Task: estimate the DFT (LDA) result for wurtzite GaN ((0001) film at 0% biaxial strain) (remark: not checked against measurements).
Answer: longitudinal sound speed along c at open circuit 8.13 km/s

Q: What does r²SCAN+rVV10 give for La-substituted wurtzite GaN (33.3% cation-site substitution) (zero external stress, random alloy modelled by one Ga32La16N48 SQS) (remark: not checked against measurements)?
A: The longitudinal sound speed along c at open circuit is 5.88 km/s.

Q: What does DFT-HSE06 give for wurtzite-type AlN with boron substituted on 8.33% and lanthanum on 8.33% of the cation sites (zero external stress, random alloy modelled by one Al40B4La4N48 SQS)?
A: The longitudinal sound speed along c at open circuit is 9.66 km/s.

Q: What does DFT-r2SCAN give for wurtzite AlN in which Zn replaces 4.17% of the cations and O replaces 4.17% of the anions (zero external stress, random alloy modelled by one Al46Zn2N46O2 SQS)?
A: The longitudinal sound speed along c at open circuit is 10.90 km/s.

Task: estimate the r²SCAN+rVV10 result for Y-substituted wurtzite Al0.83Sc0.17N (2.08% cation-site substitution) (zero external stress, random alloy modelled by one Al39Sc8YN48 SQS).
Answer: longitudinal sound speed along c at open circuit 9.69 km/s

Task: estimate the DFT-r2SCAN result for Sc-substituted wurtzite AlN (33.3% cation-site substitution) ((0001) film, εxx = εyy = +3%, single SQS cell (Al32Sc16N48)) (remark: not checked against measurements).
Answer: longitudinal sound speed along c at open circuit 8.39 km/s

Q: What does DFT-r2SCAN give for wurtzite ZnO with Mg on 50% of the cation sites ((0001) film at -2% biaxial strain, one quasi-random Zn24Mg24O48 cell) (remark: not checked against measurements)?
A: The longitudinal sound speed along c at open circuit is 7.58 km/s.

Q: What does DFT-PBEsol give for wurtzite-type Al0.67Sc0.33N with magnesium substituted on 2.08% and titanium on 2.08% of the cation sites (zero external stress, random alloy modelled by one Al30Sc16TiMgN48 SQS)?
A: The longitudinal sound speed along c at open circuit is 8.32 km/s.

Q: What does DFT (LDA) give for wurtzite GaN with 12.5% Zn on the cation sublattice compensated by V_N on 4.17% of N sites (zero external stress, random alloy modelled by one Ga42Zn6N46 SQS) (remark: not checked against measurements)?
A: The longitudinal sound speed along c at open circuit is 7.67 km/s.

Q: What does DFT (LDA) give for wurtzite-type AlN with magnesium substituted on 8.33% and titanium on 8.33% of the cation sites (zero external stress, random alloy modelled by one Al40Mg4Ti4N48 SQS)?
A: The longitudinal sound speed along c at open circuit is 9.99 km/s.

Q: What does DFT (LDA) give for w-AlN with 6.25% O on the anion sublattice and 2.08% compensating vacancies on the cation sublattice ((0001) epilayer, biaxial strain ε∥ = -3%, cell contents Al47N45O3) (remark: not checked against measurements)?
A: The longitudinal sound speed along c at open circuit is 11.47 km/s.

Q: What does DFT-r2SCAN give for Lu-substituted wurtzite Al0.75Sc0.25N (8.33% cation-site substitution) (zero external stress, random alloy modelled by one Al32Sc12Lu4N48 SQS)?
A: The longitudinal sound speed along c at open circuit is 8.13 km/s.

Task: estimate the DFT-PBEsol result for wurtzite ZnO with Be on 25% of the cation sites ((0001) film at -3% biaxial strain, one quasi-random Zn36Be12O48 cell) (remark: not checked against measurements).
Answer: longitudinal sound speed along c at open circuit 6.90 km/s

Task: estimate the DFT-PBEsol result for wurtzite-type GaN with scandium on 25% of the cation sites, segregated to every second (0001) plane (σ = 0, Ga36Sc12N48 supercell) (remark: not checked against measurements).
Answer: longitudinal sound speed along c at open circuit 7.35 km/s

Task: estimate the DFT-r2SCAN result for Mg-substituted wurtzite ZnO (66.7% cation-site substitution) ((0001) film, εxx = εyy = 0%, single SQS cell (Mg32Zn16O48)) (remark: not checked against measurements).
Answer: longitudinal sound speed along c at open circuit 7.36 km/s

Q: What does DFT-HSE06 give for wurtzite-type AlN with boron substituted on 12.5% and yttrium on 12.5% of the cation sites (zero external stress, random alloy modelled by one Al36B6Y6N48 SQS)?
A: The longitudinal sound speed along c at open circuit is 9.19 km/s.